Simulation summary

| formula | system | functional | remark | result |
|---|---|---|---|---|
| the reaction SiH3OC(CH3)(CHC(CH3)(O))* → acac* + SiH3* on Ni/Si-terminated NiSi(111) | acac: acetylacetonate | harmonic transition-state theory on optB88-vdW//rev-vdW-DF2 | the same calculation in rev-vdW-DF2 missed its lab check on barriers; a lower, chelated state may have been missed | log10 of the rate constant of the forward reaction in s⁻¹ at 200 °C 7.9; log10 of the rate constant of the forward reaction in s⁻¹ at 300 °C 8.6; log10 of the rate constant of the forward reaction in s⁻¹ at 400 °C 9.1 |
| CH3CH(a) → CH2CH(a) + H(a) on the Pt(111) facet | - | harmonic transition-state theory on optB88-vdW//rev-vdW-DF2 | the same calculation in rev-vdW-DF2 missed its lab check on barriers | log10 of the rate constant of the forward reaction in s⁻¹ at 200 °C 6.6; log10 of the rate constant of the forward reaction in s⁻¹ at 300 °C 7.7; log10 of the rate constant of the forward reaction in s⁻¹ at 400 °C 8.5; log10 of the backward rate constant in site⁻¹ s⁻¹ at 300 °C and unit coverages 6.0 |
| decomposition of adsorbed CCHCHCHCC to adsorbed CCHCHCHC and adsorbed atomic carbon on the Ru(0001) surface | - | harmonic transition-state theory on r2SCAN+rVV10//rev-vdW-DF2 | the same calculation in rev-vdW-DF2 missed its lab check on barriers | log10 of the rate constant of the forward reaction in s⁻¹ at 200 °C 2.9; log10 of the rate constant of the forward reaction in s⁻¹ at 300 °C 4.7; log10 of the rate constant of the forward reaction in s⁻¹ at 400 °C 6.0; log10 of the backward rate constant in site⁻¹ s⁻¹ at 300 °C and unit coverages -2.6 |
| elementary step CNH2* → NH2* + C* on C54-TiSi2(131) with Si/Ti termination (indexed with a < b < c) | - | harmonic transition-state theory on rev-vdW-DF2 | this method missed its lab check on barriers; the surface itself rearranges | log10 of the rate constant of the forward reaction in s⁻¹ at 200 °C 2.7; log10 of the rate constant of the forward reaction in s⁻¹ at 300 °C 4.6; log10 of the rate constant of the forward reaction in s⁻¹ at 400 °C 6.0; log10 of the backward rate constant in site⁻¹ s⁻¹ at 300 °C and unit coverages 2.6 |
| CH3NH* dissociation to CH2NH* + H* on the Al3Sc(111) surface exposing both Al and Sc | - | harmonic transition-state theory on optB88-vdW//rev-vdW-DF2 | the same calculation in rev-vdW-DF2 missed its lab check on barriers | log10 of the rate constant of the forward reaction in s⁻¹ at 200 °C 4.1; log10 of the rate constant of the forward reaction in s⁻¹ at 300 °C 5.6; log10 of the rate constant of the forward reaction in s⁻¹ at 400 °C 6.6; log10 of the backward rate constant in site⁻¹ s⁻¹ at 300 °C and unit coverages 3.9 |
| dissociation of adsorbed AlCl into adsorbed Al and adsorbed Cl on Al/Rh-terminated RhAl(110) | - | harmonic transition-state theory on r2SCAN+rVV10//rev-vdW-DF2 | the same calculation in rev-vdW-DF2 missed its lab check on barriers | log10 of the rate constant of the forward reaction in s⁻¹ at 200 °C 1.3; log10 of the rate constant of the forward reaction in s⁻¹ at 300 °C 3.3; log10 of the rate constant of the forward reaction in s⁻¹ at 400 °C 4.6; log10 of the backward rate constant in site⁻¹ s⁻¹ at 300 °C and unit coverages 10.8; log10 of the reactive sticking probability at 300 °C 0.0 |
| CH3CC(a) → CH2CC(a) + H(a) on the Mo(321) facet | - | harmonic transition-state theory on r2SCAN+rVV10//rev-vdW-DF2 | the same calculation in rev-vdW-DF2 missed its lab check on barriers | log10 of the rate constant of the forward reaction in s⁻¹ at 200 °C 9.4; log10 of the rate constant of the forward reaction in s⁻¹ at 300 °C 10.0; log10 of the rate constant of the forward reaction in s⁻¹ at 400 °C 10.4; log10 of the backward rate constant in site⁻¹ s⁻¹ at 300 °C and unit coverages 6.2 |
| reaction Ti(N(CH3)2)2Cl2* → Ti(N(CH3)2)2Cl* + Cl* on Al-terminated γ-TiAl(110) | - | harmonic transition-state theory on r2SCAN+rVV10//rev-vdW-DF2 | the same calculation in rev-vdW-DF2 missed its lab check on barriers; the slab's lower magnetic state isn't used | log10 of the rate constant of the forward reaction in s⁻¹ at 200 °C 6.6; log10 of the rate constant of the forward reaction in s⁻¹ at 300 °C 7.8; log10 of the rate constant of the forward reaction in s⁻¹ at 400 °C 8.6; log10 of the backward rate constant in site⁻¹ s⁻¹ at 300 °C and unit coverages 8.3; log10 of the reactive sticking probability at 300 °C 0.0 |
| CHCCHCHC* → CCHCHC* + CH* on Rh(111) | - | harmonic transition-state theory on optB88-vdW//rev-vdW-DF2 | the same calculation in rev-vdW-DF2 missed its lab check on barriers | log10 of the rate constant of the forward reaction in s⁻¹ at 200 °C 3.6; log10 of the rate constant of the forward reaction in s⁻¹ at 300 °C 5.1; log10 of the rate constant of the forward reaction in s⁻¹ at 400 °C 6.3; log10 of the backward rate constant in site⁻¹ s⁻¹ at 300 °C and unit coverages 2.8 |
| the reaction SiH2OC(CH3)(CHC(CH3)(O))* → SiHOC(CH3)(CHC(CH3)(O))* + H* on Ir(211) | - | harmonic transition-state theory on RPBE//rev-vdW-DF2 | a pose with a barely broken bond is lower; the saddle is mainly another motion than the bond's breaking | log10 of the rate constant of the forward reaction in s⁻¹ at 200 °C 9.6; log10 of the rate constant of the forward reaction in s⁻¹ at 300 °C 10.1; log10 of the rate constant of the forward reaction in s⁻¹ at 400 °C 10.5 |
| CH3F* dissociation to CH3* + F* on the CoAl(110) surface exposing both Al and Co | - | harmonic transition-state theory on RPBE//rev-vdW-DF2 | - | log10 of the rate constant of the forward reaction in s⁻¹ at 200 °C 5.3; log10 of the rate constant of the forward reaction in s⁻¹ at 300 °C 6.7; log10 of the rate constant of the forward reaction in s⁻¹ at 400 °C 7.7; log10 of the backward rate constant in site⁻¹ s⁻¹ at 300 °C and unit coverages -2.4; log10 of the reactive sticking probability at 300 °C -8.6 |
| dissociation of adsorbed Al(CH3)2ClF into Al(CH3)2F* and Cl* on Al-terminated RuAl(100) | - | harmonic transition-state theory on rev-vdW-DF2 | this method missed its lab check on barriers | log10 of the rate constant of the forward reaction in s⁻¹ at 200 °C 10.4; log10 of the rate constant of the forward reaction in s⁻¹ at 300 °C 10.5; log10 of the rate constant of the forward reaction in s⁻¹ at 400 °C 10.6; log10 of the backward rate constant in site⁻¹ s⁻¹ at 300 °C and unit coverages 11.1 |